Computed values

Q: What does PBE0-D3(BJ)//ωB97X-D3(BJ) give for the gas-phase dissociative electron attachment e⁻ + Ni(EtCp)F → NiF + EtCp⁻ (remark: not checked against measurements)?
A: The thermochemical reaction threshold ΔE(0 K) is 2.04 eV.

Task: estimate the LC-ωPBE-D3(BJ)/SMD//B3LYP-D4 result for the aqueous cleavage of the Si-O bond of SiF3-OSi(OSiH3)3 (a cluster model of SiO2) by H3PO4 (3 further explicit waters, etchant at 1 mol/L, associative path) (remark: this method missed its lab check).
Answer: complexation free energy at 25 °C (reactant complex minus separated reactants) 21.0 kJ mol⁻¹, free energy of intermediate 1 (adduct) at 25 °C with respect to the separated reactants 10.8 kJ mol⁻¹, ΔG(IM2) relative to isolated reactants (adduct, T = 25 °C) 35.1 kJ mol⁻¹, ΔG(separated reactants → Si-O cleavage TS3) at 25 °C 47.4 kJ mol⁻¹ and Gibbs energy ΔG of the post-reactive complex relative to the reactants at infinite separation (25 °C) 21.3 kJ mol⁻¹